{"compound": "a-Si2N2O surface with 1.7 NH2, 3.4 OH and 3.4 NH per nm², after 3.4 HF per nm² have adsorbed", "system": "A = 1.18 nm² per surface cell", "method": "r2SCAN+rVV10", "remark": "a rebuilt layer, which a real surface needn't reach; from a provisional projection; one patch of a glass that a learned potential made; the starting surface has a lower form", "⟨ICOHP⟩ of F–Si bonds, added F bound to 1 Si [eV]": -8.65, "avg. F-Si bond order from ICOBI, added F on 1 Si": 0.64}